Simulation summary

With r²SCAN, we obtain for substitutional rhenium on the tungsten site in Rh3W [P6_3/mmc] (16.7% Re doping) an a-axis lattice constant of 5.461 Å, a lattice parameter c of 4.339 Å, an average of the 12 shortest interatomic distances from the doping site of 2.697 Å and a change in average atomic volume of -0.217 %.

Calculations on Y3Ni2Au2 [P-1] with r²SCAN yield an a-axis lattice constant of 3.821 Å, a b lattice parameter of 5.645 Å, a lattice parameter c of 7.755 Å, a theoretical density of 8.793 g/cc, a mean nearest-neighbour (NN) spacing of 2.634 Å and a mean Y–neighbor distance (8 nearest neighbors) of 3.000 Å.

Calculations on Ni3Zn [Pm-3m] with GGA-PBEsol yield an a-axis lattice constant of 3.523 Å, a theoretical density of 9.173 g/cc, a mean nearest-neighbour (NN) spacing of 2.491 Å and a mean Zn–neighbor distance (12 nearest neighbors) of 2.491 Å.

With r²SCAN, we obtain for Zn substituting for Cu (6-fold site) in Ni4Cu3In3 [P-3m1] (1 in 9) an a-axis lattice constant of 4.146 Å, a lattice parameter c of 10.08 Å, an average of the 6 shortest interatomic distances from the doping site of 2.473 Å and a change in average atomic volume of 0.373 %.

With GGA-PBEsol, we obtain for substitutional strontium on the lanthanum site in CCoLa [P4_2/mmc] (1-in-8 replacement) an a-axis lattice constant of 3.618 Å, a lattice parameter c of 7.663 Å, an average of the 4 shortest interatomic distances from the doping site of 2.669 Å and a change in average atomic volume of 0.289 %.

With r²SCAN, we obtain for substitutional tungsten on the silicon site (site 1 of 2) in 4H-CSi (1-in-16 replacement) an a-axis lattice constant of 3.105 Å, a lattice parameter c of 10.15 Å, an average of the 4 shortest interatomic distances from the doping site of 2.025 Å and a change in average atomic volume of 2.560 %.

With r²SCAN, we obtain for Ir5Rh3 [Cmmm] an a-axis lattice constant of 7.648 Å, a b lattice parameter of 7.662 Å and a lattice parameter c of 3.825 Å.

With GGA-PBEsol, we obtain for a (110) film of BeSnSb2 (about 11 Å thick (on the ordered crystal's own axes)) an a-axis lattice constant of 8.528 Å, a b lattice parameter of 12.12 Å, a mean nearest-neighbour (NN) spacing of 2.519 Å and a distance between the outermost atomic planes of 9.201 Å.